DFT results

[SCAN] Fe7Ge (space group I4/mmm): net spin moment = 2.32 μB per atom
[rMS-RPBEl] Fe3RhPt2 (space group P3m1, no. 156): net spin moment = 1.57 μB per atom
[rSCAN] Mn3Ga (space group P63/mmc), at 6 GPa (remark: not the ground state): net spin moment = 1.42 μB per atom; vs experiment: Mn3Ga (D022, I4/mmm) at ambient pressure: saturation moment per atom 0.26 μB
[DFT-LDA] NiAu (space group R-3m): net spin moment = 0.18 μB per atom